monoclinic ZrO2 (P21/c), complex of chlorine incorporated on the oxygen sublattice and fluorine in an interstitial position, charge -1, spin 1/2, on the O site with 3 Zr at a mean 2.09 Å, about C1 symmetry, nucleus: Zr with 7 O at 2.04 to 2.35 Å and 1 Cl at 3.26 Å, 4.01 Å from the atom with the most spin by r2SCAN on HSE06 geometries (remark: hardly checked against measurements for such a metal; much of the isotropic part may be the PAW potential's error; the isotropic part is numerically unsure by about 3 MHz; the orbital term is left out, and may be large; the isotropic part lacks core polarization; in a test radical the isotropic part was over 25% off the all-electron value) => a_iso(⁹¹Zr) 3.65 MHz